Calculated properties

With r2SCAN, we obtain for rhombohedral scandium indium carbide (Sc₂InC) in R3̄m a modulus of the indium nuclear quadrupole coupling e²Qq/h of 586 MHz, a highest pure quadrupole resonance frequency of indium of 97.6 MHz, a principal EFG component Vzz at the C site of 0.47 ×10²¹ V/m² and a quadrupole asymmetry parameter for carbon of 0.00.
Calculations on Na3LaTi2Nb2O12 in C2 with r2SCAN yield a modulus of the titanium nuclear quadrupole coupling e²Qq/h of 8.21 MHz, a highest pure quadrupole resonance frequency of titanium of 1.75 MHz, a principal EFG component Vzz at the Nb site of 3.85 ×10²¹ V/m², a quadrupole asymmetry parameter for niobium of 0.08, a modulus of the niobium nuclear quadrupole coupling e²Qq/h of 29.8 MHz and a highest pure quadrupole resonance frequency of niobium of 4.96 MHz.
With r2SCAN, we obtain for trigonal Sr-La-Pt-Zn compound SrLaPt₂Zn₂ in P3̄m1 a modulus of the lanthanum nuclear quadrupole coupling e²Qq/h of 21.6 MHz, a highest pure quadrupole resonance frequency of lanthanum of 4.63 MHz, a principal EFG component Vzz at the Zn site of 9.95 ×10²¹ V/m², a quadrupole asymmetry parameter for zinc of 0.00, a modulus of the zinc nuclear quadrupole coupling e²Qq/h of 29.3 MHz and a highest pure quadrupole resonance frequency of zinc of 8.80 MHz.
With r2SCAN, we obtain for rhombohedral Rb₂KSbF₆ in R3 a modulus of the antimony nuclear quadrupole coupling e²Qq/h of 247 MHz and a highest pure quadrupole resonance frequency of antimony of 74.1 MHz.
With r2SCAN, we obtain for Ho7Co4InGe12 in P4/m a modulus of the indium nuclear quadrupole coupling e²Qq/h of 198 MHz and a highest pure quadrupole resonance frequency of indium of 33.0 MHz.
Calculations on orthorhombic lanthanum manganese carbide (LaMnC₂) in Amm2 with r2SCAN yield a modulus of the manganese nuclear quadrupole coupling e²Qq/h of 90.0 MHz, a highest pure quadrupole resonance frequency of manganese of 25.9 MHz, a principal EFG component Vzz at the C site of 2.21 ×10²¹ V/m² and a quadrupole asymmetry parameter for carbon of 0.85.
Calculations on triclinic gold gallium germanide (Au₆GaGe) in P1̄ with r2SCAN yield a modulus of the germanium nuclear quadrupole coupling e²Qq/h of 61.8 MHz and a highest pure quadrupole resonance frequency of germanium of 10.0 MHz.
Calculations on BaSF in C2/m with r2SCAN yield a modulus of the sulfur nuclear quadrupole coupling e²Qq/h of 46.3 MHz, a highest pure quadrupole resonance frequency of sulfur of 23.2 MHz, a principal EFG component Vzz at the F site of -0.53 ×10²¹ V/m² and a quadrupole asymmetry parameter for fluorine of 0.63.
Calculations on tetragonal Pd₆SnTeS in I4mm with r2SCAN yield a modulus of the sulfur nuclear quadrupole coupling e²Qq/h of 3.83 MHz and a highest pure quadrupole resonance frequency of sulfur of 1.91 MHz.
Calculations on C14H24CuN2O10S4 in P-1 with r²SCAN+rVV10 yield a modulus of the copper nuclear quadrupole coupling e²Qq/h of 62.6 MHz and a highest pure quadrupole resonance frequency of copper of 31.4 MHz.
With r2SCAN, we obtain for BaPd3Ga2 in P6/mmm a modulus of the palladium nuclear quadrupole coupling e²Qq/h of 104 MHz, a highest pure quadrupole resonance frequency of palladium of 29.7 MHz, a principal EFG component Vzz at the Ga site of -6.88 ×10²¹ V/m², a quadrupole asymmetry parameter for gallium of 0.00, a modulus of the gallium nuclear quadrupole coupling e²Qq/h of 28.5 MHz and a highest pure quadrupole resonance frequency of gallium of 14.2 MHz.
With r2SCAN, we obtain for Ti2NbPd8 in C2/m a modulus of the niobium nuclear quadrupole coupling e²Qq/h of 22.0 MHz and a highest pure quadrupole resonance frequency of niobium of 3.52 MHz.
With r²SCAN+rVV10, we obtain for triclinic LiH₄IO₆·H₂O in P1̄ a modulus of the iodine nuclear quadrupole coupling e²Qq/h of 370 MHz and a highest pure quadrupole resonance frequency of iodine of 111 MHz.
Calculations on trigonal potassium rhodium zinc hydride (KRhZnH₆) in P312 with r2SCAN yield a modulus of the hydrogen nuclear quadrupole coupling e²Qq/h of 0.073 MHz and a highest pure quadrupole resonance frequency of hydrogen of 0.063 MHz.
Calculations on monoclinic bismuth indium aluminum sulfide (BiIn₂AlS₆) in C2/c with r²SCAN+rVV10 yield a modulus of the indium nuclear quadrupole coupling e²Qq/h of 202 MHz, a highest pure quadrupole resonance frequency of indium of 32.7 MHz, a principal EFG component Vzz at the Al site of -2.30 ×10²¹ V/m², a quadrupole asymmetry parameter for aluminum of 0.48, a modulus of the aluminum nuclear quadrupole coupling e²Qq/h of 8.16 MHz and a highest pure quadrupole resonance frequency of aluminum of 2.35 MHz.
Calculations on Ba2CeSbO6 in C2/m with r²SCAN+U yield a modulus of the antimony nuclear quadrupole coupling e²Qq/h of 2.84 MHz and a highest pure quadrupole resonance frequency of antimony of 0.753 MHz.
Calculations on NaLi2VSe4 in I-42m with r²SCAN+rVV10 yield a modulus of the lithium nuclear quadrupole coupling e²Qq/h of 0.070 MHz, a highest pure quadrupole resonance frequency of lithium of 0.035 MHz, a principal EFG component Vzz at the V site of 0.10 ×10²¹ V/m², a quadrupole asymmetry parameter for vanadium of 0.00, a modulus of the vanadium nuclear quadrupole coupling e²Qq/h of 0.125 MHz and a highest pure quadrupole resonance frequency of vanadium of 0.027 MHz.
Calculations on BiMgFe2O6 in R3 with r²SCAN+U yield a modulus of the magnesium nuclear quadrupole coupling e²Qq/h of 2.51 MHz and a highest pure quadrupole resonance frequency of magnesium of 0.753 MHz.
With r2SCAN, we obtain for tetragonal lanthanum indium germanide (LaInGe₂) in P4₂mc a modulus of the indium nuclear quadrupole coupling e²Qq/h of 197 MHz and a highest pure quadrupole resonance frequency of indium of 32.5 MHz.
Calculations on SrAu2(SO4)4 in Fddd with r2SCAN yield a modulus of the sulfur nuclear quadrupole coupling e²Qq/h of 7.96 MHz and a highest pure quadrupole resonance frequency of sulfur of 4.35 MHz.
Calculations on orthorhombic SbOF₃ in Cmcm with r²SCAN+rVV10 yield a modulus of the oxygen nuclear quadrupole coupling e²Qq/h of 10.8 MHz and a highest pure quadrupole resonance frequency of oxygen of 3.23 MHz.
With r²SCAN+rVV10, we obtain for Rb2GeBr2Cl4 in I4/mmm a modulus of the germanium nuclear quadrupole coupling e²Qq/h of 1.16 MHz, a highest pure quadrupole resonance frequency of germanium of 0.193 MHz, a principal EFG component Vzz at the Br site of 41.9 ×10²¹ V/m², a quadrupole asymmetry parameter for bromine of 0.00, a modulus of the bromine nuclear quadrupole coupling e²Qq/h of 313 MHz and a highest pure quadrupole resonance frequency of bromine of 157 MHz.
With r2SCAN, we obtain for tetragonal lanthanum platinum aluminum nitride (LaPtAlN) in P4/nmm a modulus of the aluminum nuclear quadrupole coupling e²Qq/h of 11.9 MHz, a highest pure quadrupole resonance frequency of aluminum of 3.57 MHz, a principal EFG component Vzz at the N site of -2.45 ×10²¹ V/m², a quadrupole asymmetry parameter for nitrogen of 0.00, a modulus of the nitrogen nuclear quadrupole coupling e²Qq/h of 1.21 MHz and a highest pure quadrupole resonance frequency of nitrogen of 0.906 MHz.
With r2SCAN, we obtain for VMoGaC in P-3m1 a modulus of the molybdenum nuclear quadrupole coupling e²Qq/h of 1.32 MHz, a highest pure quadrupole resonance frequency of molybdenum of 0.395 MHz, a principal EFG component Vzz at the Ga site of -13.0 ×10²¹ V/m², a quadrupole asymmetry parameter for gallium of 0.00, a modulus of the gallium nuclear quadrupole coupling e²Qq/h of 53.7 MHz and a highest pure quadrupole resonance frequency of gallium of 26.8 MHz.
With r²SCAN+U, we obtain for BaNiPdO4 in Imma a modulus of the nickel nuclear quadrupole coupling e²Qq/h of 28.2 MHz and a highest pure quadrupole resonance frequency of nickel of 14.1 MHz.
With r2SCAN, we obtain for Hf2Ga in I4/mcm a modulus of the gallium nuclear quadrupole coupling e²Qq/h of 31.2 MHz and a highest pure quadrupole resonance frequency of gallium of 15.6 MHz.
Calculations on hexagonal Ta-Ni-Ga compound Ta₂Ni₃Ga in P6₃/mmc with r2SCAN yield a modulus of the nickel nuclear quadrupole coupling e²Qq/h of 4.50 MHz, a highest pure quadrupole resonance frequency of nickel of 2.40 MHz, a principal EFG component Vzz at the Ga site of -1.93 ×10²¹ V/m², a quadrupole asymmetry parameter for gallium of 0.00, a modulus of the gallium nuclear quadrupole coupling e²Qq/h of 7.97 MHz and a highest pure quadrupole resonance frequency of gallium of 3.99 MHz.
With r2SCAN, we obtain for SrLaAl3O7 in Cmm2 a modulus of the lanthanum nuclear quadrupole coupling e²Qq/h of 99.7 MHz and a highest pure quadrupole resonance frequency of lanthanum of 21.2 MHz.
With r2SCAN, we obtain for tetragonal Y-Sc-Mg-Co compound YScMgCo in P4mm a modulus of the cobalt nuclear quadrupole coupling e²Qq/h of 7.12 MHz and a highest pure quadrupole resonance frequency of cobalt of 1.52 MHz.
With r2SCAN, we obtain for hexagonal Hf-Ni-Pd-Al compound Hf₃Ni₂PdAl₃ in P6̄2m a modulus of the nickel nuclear quadrupole coupling e²Qq/h of 17.1 MHz, a highest pure quadrupole resonance frequency of nickel of 8.56 MHz, a principal EFG component Vzz at the Pd site of 7.91 ×10²¹ V/m², a quadrupole asymmetry parameter for palladium of 0.00, a modulus of the palladium nuclear quadrupole coupling e²Qq/h of 126 MHz and a highest pure quadrupole resonance frequency of palladium of 37.9 MHz.
Calculations on CsRbMnCl4 in P21/m with r²SCAN+U+rVV10 yield a modulus of the rubidium nuclear quadrupole coupling e²Qq/h of 12.0 MHz, a highest pure quadrupole resonance frequency of rubidium of 6.43 MHz, a principal EFG component Vzz at the Mn site of 1.65 ×10²¹ V/m², a quadrupole asymmetry parameter for manganese of 0.74, a modulus of the manganese nuclear quadrupole coupling e²Qq/h of 13.2 MHz and a highest pure quadrupole resonance frequency of manganese of 3.64 MHz.
With r2SCAN, we obtain for tetragonal La-Pd-Zn-Al compound La₂Pd₃Zn₄Al in P4̄m2 a modulus of the aluminum nuclear quadrupole coupling e²Qq/h of 5.34 MHz and a highest pure quadrupole resonance frequency of aluminum of 1.60 MHz.